{"compound": "SrCaY2Se4", "space_group": "P2/m", "method": "r2SCAN+rVV10", "electrons per atom (filled shells, Y 4d)": 2.1, "electrons per atom (filled shells, Se 4p)": 5.0, "band centre from the Fermi level (filled shells, Se 4p) [eV]": -4.79}
{"compound": "RuCuZnAl", "space_group": "Pmmm", "system": "99Ru Mössbauer spectrum", "method": "DFT (r2SCAN)", "isomer shift against Ru metal (Ru) [mm/s]": -0.52, "quadrupole coupling (Ru) [mm/s]": 0.18, "field gradient Vzz (Ru) [×10²¹ V/m²]": 2.30, "field gradient's asymmetry (Ru)": 0.58}